DFT results

At the r²SCAN shifted to the HSE06 gap level, the strontium chromium iridium oxide SrCrIrO₆ in P312, trigonal shows a refractive index perpendicular to the c axis at 589 nm of 3.16 and a nc(589 nm) of 2.39. At the r²SCAN+U level, the vanadium fluoride VF₃ in C2/c, monoclinic shows a me* at 6° from the (100) plane normal of 3.9 mₑ, an electron effective mass along b of 22 mₑ and an electron effective mass at 6° from the c axis of 25 mₑ. According to r²SCAN+U, the mercury cobalt vanadium oxide HgCoV₂O₇ in C2, monoclinic has a hull distance of 2 meV atom⁻¹, a mass per unit volume of 5.40 g cm⁻³ and a spin-orbit-corrected formation energy per atom of -1.835 eV atom⁻¹. At the r²SCAN+rVV10 level, GaSiPS in P3m1, trigonal shows an average Ga Bader charge of 0.93 e, an average Si Bader charge of 1.43 e, an average P Bader charge of -1.48 e and an average S Bader charge of -0.88 e.